Simulation summary

| compound | space group | system | functional | result |
|---|---|---|---|---|
| UCo₂Ni₂In | Imm2 | - | MACE-MPA-0 (machine-learned potential) | lowest zone-centre optic mode frequency (negative when imaginary) 30.54 cm⁻¹ |
| La₈In₆AlTl | Fmm2 | - | PET-MAD-S 1.6 (machine-learned potential) | lowest zone-centre optic mode frequency (negative when imaginary) 31.16 cm⁻¹ |
| La₈P₃NS₃ | R3̄m | - | PET-OMat-S (machine-learned potential) | lowest zone-centre optic mode frequency (negative when imaginary) 76.78 cm⁻¹ |
| TiZrCN | P4/mmm | - | PET-OMAD-S (machine-learned potential) | lowest zone-centre optic mode frequency (negative when imaginary) 240.5 cm⁻¹ |
| AgCu2AsTe3S | Cm | - | MACE-MPA-0 (machine-learned potential) | lowest zone-centre optic mode frequency (negative when imaginary) 37.66 cm⁻¹ |
| InAl3SbAs3 | P3m1 | - | PET-MAD-S 1.6 (machine-learned potential) | lowest zone-centre optic mode frequency (negative when imaginary) 41.15 cm⁻¹ |
| Pd₂Cu₃Ni₂ | R3m | - | EAM (force field) | lowest zone-centre optic mode frequency (negative when imaginary) 40.05 cm⁻¹ |
| Zr₃Ti₃Sn₂Pb | P6̄2m | - | PET-OMat-S (machine-learned potential) | lowest zone-centre optic mode frequency (negative when imaginary) 77.28 cm⁻¹ |
| C₆H₂₈N₆S₆Si₂ | P1̄ | - | GGA-PBEsol | lowest zone-centre optic mode frequency (negative when imaginary) 48.10 cm⁻¹; average electronic part of the relative permittivity 3.324; long-wavelength refractive index n_∞ averaged over polarisation directions 1.823 |
| BaMg₂Ag₃ | P4/mmm | - | GGA-PBEsol | lowest zone-centre optic mode frequency (negative when imaginary) 57.21 cm⁻¹ |
| C8H6F3NO | P-1 | at 1.5 GPa | rVV10 | lowest zone-centre optic mode frequency (negative when imaginary) 52.89 cm⁻¹ |
| Nb₃W₄Mo | P4/mmm | - | GGA-PBEsol | lowest zone-centre optic mode frequency (negative when imaginary) 65.29 cm⁻¹; R at 589 nm 58.64 %; 193 nm refractive index 0.971; absorption index k at 193 nm 3.152 |
| Na₂MgCl₂Br₂ | Cmmm | - | r²SCAN | lowest zone-centre optic mode frequency (negative when imaginary) 77.27 cm⁻¹ |
| W2Ru5Ir | Amm2 | - | HSE | lowest zone-centre optic mode frequency (negative when imaginary) 106.1 cm⁻¹ |
| Co6IrPt | P4/mmm | - | SevenNet-l3i5 (machine-learned potential) | lowest zone-centre optic mode frequency (negative when imaginary) 45.35 cm⁻¹ |
| LaAlGeN₂O₂ | P3m1 | - | GGA-PBEsol | lowest zone-centre optic mode frequency (negative when imaginary) -142.6 cm⁻¹; average electronic part of the relative permittivity 6.833; long-wavelength refractive index n_∞ averaged over polarisation directions 2.614 |
| Y₂TiPd₆ | P6/mmm | - | MACE-MPA-0 (machine-learned potential) | lowest zone-centre optic mode frequency (negative when imaginary) -58.25 cm⁻¹ |
| GaAl₅P₆ | P31m | +1% axial strain along [112̄0] at fixed cross-section | GGA-PBEsol | lowest zone-centre optic mode frequency (negative when imaginary) 93.17 cm⁻¹; average electronic part of the relative permittivity 8.749; long-wavelength refractive index n_∞ averaged over polarisation directions 2.958 |
| plutonium(III) chloride | - | ultrathin sheet | GGA-PBEsol | lowest zone-centre optic mode frequency (negative when imaginary) 44.13 cm⁻¹ |
| β-krypton(II) fluoride | - | 2 GPa | r2SCAN+D3(BJ) | lowest zone-centre optic mode frequency (negative when imaginary) 36.58 cm⁻¹ |
| C₁₂H₁₁Cl₃CoN₆ | P1̄ | 2 GPa | rVV10 | lowest zone-centre optic mode frequency (negative when imaginary) 23.32 cm⁻¹ |
| CuCo3Ni2 | Amm2 | - | EAM (force field) | lowest zone-centre optic mode frequency (negative when imaginary) 110.1 cm⁻¹ |
| Fe₇Ga₃ | C2/m | - | GGA-PBEsol | lowest zone-centre optic mode frequency (negative when imaginary) 95.21 cm⁻¹ |
| AuAg₄ | I4/m | - | HSE | lowest zone-centre optic mode frequency (negative when imaginary) 83.83 cm⁻¹ |